Simulation summary

[HSE06 on r²SCAN+rVV10 geometries] polar orthorhombic ZrO2 (space group Pca2_1) with 12.5% of the cations replaced by Ta and 6.25% of the anions replaced by N, unstressed, a single quasi-random Zr28Ta4O60N4 supercell, uniform P reversal in which polar and spacer layers trade places (remark: not checked against measurements; the band's highest image may be no saddle; may be too low, as this method's own top may lie elsewhere; another path to the same state is lower): switching barrier = 43.5 meV per formula unit
[r²SCAN+rVV10] polar orthorhombic (Pca21) HfO2 with Y on 12.5% of the cation sites, Si on 6.25% of the cation sites and compensating vacancies on 3.12% of the O sites, stress-free, one quasi-random Hf26Y4Si2O62 cell, lowest unconstrained path found for polarization reversal in 32 formula units (remark: not checked against measurements; the polar phase is strongly distorted): switching barrier = 112.3 meV per formula unit
[HSE06 on r²SCAN+rVV10 geometries] polar orthorhombic (Pca21) Hf0.5Zr0.5O2 with Cd on 6.25% of the cation sites and compensating vacancies on 3.12% of the O sites, stress-free, one quasi-random Hf15Zr15Cd2O62 cell, uniform polarization reversal with the polar and spacer layers swapping roles (remark: not checked against measurements): switching barrier = 57.1 meV per formula unit
[PBEsol] polar orthorhombic (Pca21) ZrO2 with La on 6.25% of the cation sites, Si on 3.12% of the cation sites and compensating vacancies on 1.56% of the O sites, stress-free, one quasi-random Zr29La2SiO63 cell, lowest unconstrained path found for polarization reversal in 32 formula units (remark: not checked against measurements; its saddle is one of uniform reversal): switching barrier = 25.6 meV per formula unit
[r²SCAN+rVV10] w-Al0.75Sc0.25N:Y with Y at 16.7% of cation sites, film orientation (0001), biaxial strain -1%, one Al28Sc12Y8N48 SQS, switching path: uniform, via layered hexagonal (remark: not checked against measurements): switching barrier = 295.3 meV per formula unit, energy of the reversed state relative to the start, with the dopants left in place = -2.7 meV per formula unit
[PBEsol] lead-doped HfO2 in the polar Pca2_1 phase, Pb on 9.38% of cation sites with compensating V_O on 4.69% of O sites, zero stress, single Hf29Pb3O61 SQS, lowest-energy unconstrained switching path found, 32 f.u. reversed (remark: not checked against measurements): switching barrier = 50.4 meV per formula unit
[LDA] polar Pca2₁ phase of HfO2 with 6.25 cat.% Gd and 6.25 cat.% Nb, 0 GPa, one Hf28Gd2Nb2O64 quasirandom supercell, spatially uniform +P to −P switching, cross-plane oxygen motion through Pbcm (remark: not checked against measurements): switching barrier = 152.0 meV per formula unit, energy of the reversed state relative to the start, with the dopants left in place = 1.1 meV per formula unit, spontaneous polarization (half the charge switched along c) = 67.0 μC/cm²
[LDA] manganese-doped HfO2 in the polar Pca2_1 phase, Mn on 6.25% of cation sites with compensating V_O on 3.12% of O sites, stress-free, one Hf30Mn2O62 SQS, homogeneous ferroelectric reversal along the tetragonal-mediated path (remark: not checked against measurements): switching barrier = 53.4 meV per formula unit, energy of the reversed state relative to the start, with the dopants left in place = 21.1 meV per formula unit, spontaneous polarization (half the charge switched along c) = 49.0 μC/cm²